DFT results

crystal & space group & case & functional & remark & CBM effective mass [m_0] \\
\hline
BaSe2O5 & C2/c & sheet, 2 layers & rVV10 & - & 2.33 \\
Ti2Si3C5 & #8 & - & DFT-r2SCAN & doubtful & 1.12 \\
Ag2CdSiS2Se2 & #42 & - & r2SCAN+rVV10 & - & 0.16 \\
PbCd2SeTe2 & #8 & - & DFT-r2SCAN & - & 0.36 \\
AgCuHgSiS4 & #82 & - & r2SCAN+D3(BJ)-ATM & - & 0.17 \\
CaBiSe2Br & #12 & - & DFT-r2SCAN & - & 0.32 \\
SrAu2SiSe4 & #23 & - & r2SCAN+D4 & - & 0.26 \\
Li2Ba2ZrS5 & #12 & - & DFT-PBEsol & - & 0.49 \\
AgAl3As2Te2 & P-4m2 & - & DFT-r2SCAN & - & 0.38 \\
monoclinic GdNbO4 & - & - & DFT-PBEsol & doubtful & 3.00 \\
AgInP2Se6 & #163 & - & mBEEF & - & 0.25 \\
RbKScSbTe4 & #10 & - & DFT-r2SCAN & - & 0.24 \\
NiCl2 & #186 & 2D slab, 3 layers & TASK & doubtful & 1.60 \\
ordered W0.4Mo0.6Se2 & #8 & 2D slab, 1 layer & HSE06+D3(BJ) & - & 0.40 \\
BaSr3SeTe3 & #38 & - & DFT-PBEsol & doubtful & 0.35 \\
CsLi2Sb & Pmmn & - & r2SCAN+SOC & - & 0.28 \\
Sr4Pb4S4Te3Se & #160 & - & WC & - & 0.21 \\
Rb2CdCl2Br2 & #139 & - & BEEF-vdW & - & 0.46 \\
In2Ga4Te5Se & #8 & - & DFT (LDA) & - & 0.15 \\
LaAlTaNbO8 & #3 & - & HSE12 & doubtful & 5.28 \\
Sr2CaBN3 & #123 & - & rev-vdW-DF2 & - & 0.31 \\
CsRbBr2F2 & #63 & - & mBEEF & - & 1.62 \\
Sn2PtS6 & #12 & 2D slab, 2 layers & rVV10 & doubtful & 0.45 \\
CsPbBiCl6 & P312 & - & DFT-PBEsol & - & 0.79 \\
InGeTe3 & R-3 & sheet, 2 layers & HSE06+D3 & doubtful & 0.11 \\
Rb4AuBr2Cl & #10 & - & DFT-r2SCAN & doubtful & 0.91 \\
In2PbF4 & #139 & - & r2SCAN+rVV10 & - & 0.29 \\
GdSI & Pmmn & sheet, 2 layers & r2SCAN+D3(BJ) & - & 5.28 \\
Mg4CdGeS4Te2 & Cm & - & DFT-r2SCAN & - & 0.33 \\
Pb4CdS2Se3 & #8 & - & DFT-PBEsol & doubtful & 0.13 \\
Sr5N2Se2 & #12 & - & SG4 & - & 0.22 \\
ordered BiSe1.75S0.25 & #8 & - & r2SCAN+D3(BJ) & doubtful & 0.24 \\